Zn₄Be₃Si₃O₁₂S [P-43n, #218] by r²SCAN (remark: signs depend on the cell's orientation) → ionic Pockels tensor component r41^ion 0.65 pm/V
CA2 [Pmn2₁, #31] by r²SCAN → Fröhlich α (electrons) 3.17, conduction-band polaron binding energy 171 meV, polaron effective mass m*p (electron) 0.90 m₀, Fröhlich coupling constant α for holes 9.99, average LO phonon energy 52 meV
LaCuOSe [P4/nmm], holes by r2SCAN + SOC → thermopower S with 1e+18 carriers/cm³ at 900 K 708 μV/K, thermopower S with 1e+19 carriers/cm³ at 900 K 510 μV/K, thermopower S with 1e+20 carriers/cm³ at 900 K 316 μV/K, thermopower S with 1e+21 carriers/cm³ at 900 K 139 μV/K
LaGaTeO6 [P-31c], electrons by HSE06 + SOC → thermopower S with 1e+18 carriers/cm³ at room temperature -409 μV/K, thermopower S with 1e+19 carriers/cm³ at room temperature -217 μV/K, thermopower S with 1e+20 carriers/cm³ at room temperature -75 μV/K
MgBeSi₂P₄ [I-4, #82] by r²SCAN → powder SHG coefficient 29.3 pm/V, maximum SHG coefficient d for parallel pump and harmonic polarizations 40.0 pm/V, Miller's ratio 0.074 pm/V
zircon-type ScAsO4 [I41/amd], holes by r2SCAN + SOC → thermopower S with 1e+18 carriers/cm³ at 900 K 859 μV/K, thermopower S with 1e+19 carriers/cm³ at 900 K 660 μV/K, thermopower S with 1e+20 carriers/cm³ at 900 K 463 μV/K, thermopower S with 1e+21 carriers/cm³ at 900 K 269 μV/K
cubic perovskite RbPbF3 [Pm-3m] by HSE06 → high-frequency dielectric constant 2.57, refr. index 1.60, n_max − n_min 0.000, reflectance R (hν < Eg) 0.054, αe 9.06 Å³ per formula unit
Ba₂ZrTaS₆ [P2₁/c, #14] by HSE06 + SOC → intrinsic electron or hole concentration at room temperature 1.8e+21 cm⁻³, intrinsic electron or hole concentration at 600 K 1.8e+21 cm⁻³, intrinsic electron or hole concentration at 900 K 1.8e+21 cm⁻³
YBiMg₂O₆ [R3, #146] by r²SCAN → highest polar LO phonon frequency 652 cm^-1
Cu₃VTe₃S [R3m, #160], calculated at 600 K by r²SCAN → median mean free path of heat carriers 49 nm, median velocity of the phonons responsible for heat conduction 1.8 km/s, median phonon lifetime (heat-carrying modes) 26 ps
HfP2S6 [Fdd2] by r2SCAN+rVV10 → Δa/a0 in percent at a ΔV/V0 of 1% 0.62, percent change in lattice parameter b per 1% change in volume 0.24, per cent change in c-axis length for a unit-cell volume change of 1 per cent 0.14
Ba₄Au₂AsP [P2/m, #10], electrons by HSE06 + SOC → thermopower S with 1e+18 carriers/cm³ at room temperature -434 μV/K, thermopower S with 1e+19 carriers/cm³ at room temperature -247 μV/K, thermopower S with 1e+20 carriers/cm³ at room temperature -97 μV/K, thermopower S with 1e+21 carriers/cm³ at room temperature -28 μV/K
Rh₂Si [Pnma, #62] by r²SCAN → vib. free energy (50 K) 39 meV per atom, vib. free energy (100 K) 37 meV per atom, vib. free energy (200 K) 22 meV per atom, vib. free energy (298 K) -2 meV per atom, vib. free energy (600 K) -119 meV per atom, vib. free energy (1000 K) -332 meV per atom
Sc2SiO5 [I41/amd] by r²SCAN → square root of the c-axis mean-square displacement (MSD) of Sc at 298 K 0.082 Å, rms thermal displacement of Sc atoms normal to the c axis at 298 K 0.066 Å, square root of the c-axis mean-square displacement (MSD) of Si at 298 K 0.064 Å, rms thermal displacement of Si atoms normal to the c axis at 298 K 0.055 Å, square root of the c-axis mean-square displacement (MSD) of O at 298 K 0.089 Å, rms thermal displacement of O atoms normal to the c axis at 298 K 0.076 Å
Cs₂AgNbS₄ [Fddd, #70] by r2SCAN+rVV10 → isochoric specific heat capacity (298 K) 0.310 J/(g K)
Sr2Mn3Sb2O2 [I4/mmm] by r²SCAN → square root of the per-axis mean-square displacement (MSD) of Sr at 0 K 0.043 Å, square root of the per-axis mean-square displacement (MSD) of Mn at 0 K 0.047 Å, square root of the per-axis mean-square displacement (MSD) of Sb at 0 K 0.038 Å, square root of the per-axis mean-square displacement (MSD) of O at 0 K 0.064 Å
CaNi₂Fe(PO₄)₃ [Imma, #74] by r2SCAN+U → mean vibrational wavenumber of the Ca sublattice 144 cm^-1, mean vibrational wavenumber of the Ni sublattice 225 cm^-1, mean vibrational wavenumber of the Fe sublattice 265 cm^-1, mean vibrational wavenumber of the P sublattice 638 cm^-1, mean vibrational wavenumber of the O sublattice 520 cm^-1
Ba₂VSe₄ [P2₁/m, #11] by r2SCAN+U+rVV10 and HSE06 → ε(0) 12.3
Ti₅As₃ [Pnma, #62] by PBEsol → median phonon energy weighted by contribution to the resistivity at 77 K 14 meV
CuGaTeS [Cc, #9], calculated at 300 K by r²SCAN → upper cut-off frequency enclosing 50% of the integrated spectral thermal conductivity κ(ω) 37 cm^-1, upper cut-off frequency enclosing 90% of the integrated spectral thermal conductivity κ(ω) 63 cm^-1
Mg2SnO4 [Pbam], at 300 K by r²SCAN → lattice thermal conductivity κL in the a direction 9.1 W/(m·K), b-axis lattice thermal conductivity 9.1 W/(m·K), κ_lat (c axis) 13 W/(m·K)
SrCu₂Si₂ [I4/mmm, #139] by r²SCAN → λe-ph 0.30, partial λ of the lowest three phonon branches relative to λ_tot 32 %, Tc 0.00 K, anisotropic superconducting transition temperature 0.00 K, phonon-enhanced Sommerfeld coefficient 4.7 mJ/(K² mol of formula units), spin-summed density of states at the Fermi energy 0.31 per eV per atom
YAlS₃ [Pnma, #62], calculated at 300 K by r²SCAN → cubic-to-harmonic force ratio in percent at classical thermal displacements 16, four-phonon percentage of the total scattering rate of heat-carrying phonons 9, Wigner coherence term as a percentage of total κL 21
Pb(IO3)2 [Pbcn] by r2SCAN+rVV10 → maximum phonon wavenumber 793 cm^-1, average phonon wavenumber 313 cm^-1, TD derived from the average phonon frequency 601 K, widest phononic band gap 212 cm^-1, zero-point energy 58.2 meV per atom, isochoric specific heat capacity (298 K) 0.321 J/(g K)
Hf₂(CN₂)N₂ [P-3m1, #164] by r²SCAN → nearest-neighbour bond length d(C–N) 1.23 Å, nearest-neighbour bond length d(Hf–N) 2.08 Å
Ge₃O₄ [P4₂/mbc, #135], calculated at 300 K by r²SCAN → cubic-to-harmonic force ratio in percent at classical thermal displacements 14, four-phonon percentage of the total scattering rate of heat-carrying phonons 5, Wigner coherence term as a percentage of total κL 5
SrGe(BO₃)₂ [R-3, #148] by r²SCAN → high-frequency dielectric constant 3.04, ε_ionic 5.88, refr. index 1.74, n_max − n_min 0.112, reflectance R (hν < Eg) 0.074, αe 10.5 Å³ per formula unit
TiMnPtAl [F-43m, #216], calculated at 600 K by r²SCAN → cutoff frequency for 50% of the phonon heat transport in 100 nm grains 95 cm^-1, cutoff frequency for 90% of the phonon heat transport in 100 nm grains 287 cm^-1
AgMg₂InS₄ [Cm, #8] by r²SCAN → high-frequency dielectric constant 4.96, ε_ionic 3.27, refr. index 2.23, n_max − n_min 0.019, reflectance R (hν < Eg) 0.145, αe 25.6 Å³ per formula unit
Ca₂Sn₃O₈ [P6₃mc, #186], calculated at 300 K by r²SCAN → cubic-to-harmonic force ratio in percent at classical thermal displacements 15, four-phonon percentage of the total scattering rate of heat-carrying phonons 4, Wigner coherence term as a percentage of total κL 6
RbSbBrF₃ [P-1, #2], holes by HSE06 + SOC (remark: The holes are so heavy that they may hop rather than move in bands, which the calculation assumes) → max. power factor/τ (T = 300 K) 10 ×10¹⁰ W/(m K² s), max. power factor/τ (T = 600 K) 11 ×10¹⁰ W/(m K² s), max. power factor/τ (T = 900 K) 11 ×10¹⁰ W/(m K² s)
copper zinc tin sulfide [P-42m, #111], holes by r2SCAN + SOC (remark: The undoped crystal's own electrons and holes change the coefficient by 10 μV/K or more up to 10¹⁸ per cm³ at 300 K, up to 10²⁰ at 600 K and up to 10²⁰ at 900 K, and the second set's often at heavier doping and lower temperature too. Those values, of which some even have their sign reversed, hang on the gap, and on giving electrons and holes the same relaxation time. r2SCAN usually makes a gap too narrow. HSE06 gives these bands a gap of 0.98 eV) → thermopower S with 1e+18 carriers/cm³ at 900 K -64 μV/K, thermopower S with 1e+19 carriers/cm³ at 900 K -30 μV/K, thermopower S with 1e+20 carriers/cm³ at 900 K 223 μV/K, thermopower S with 1e+21 carriers/cm³ at 900 K 173 μV/K